DFT results

compound  space group  system  functional  result  lab value
HgCd4Te5  R3m  interstitial H  the study of a defect (r2SCAN+rVV10, against HSE06's band edges)  energy of formation of the defect with the Fermi energy at the gap centre, in the growth limit that favours it 1.47 eV  -
AlAsO4  P21/c  -  r2SCAN+rVV10  crystallographic density D_x 5.15 g/cm3; energy above the lowest-energy combination of other phases -98 meV atom⁻¹; energy of cohesion 5.27 eV/atom  AlAsO4 (alarsite, P3121): density 3.32 g/cm³
ClMg16N23Sb8  P1  -  r2SCANh  calculated energy gap including spin-orbit interaction 1.72 eV; crystallographic density D_x 4.33 g/cm3; energy above the lowest-energy combination of other phases 61 meV atom⁻¹  -
Al3GaOs2  Amm2  -  r2SCAN  crystallographic density D_x 10.62 g/cm3; energy above the lowest-energy combination of other phases 17 meV atom⁻¹; energy of cohesion 5.50 eV/atom  -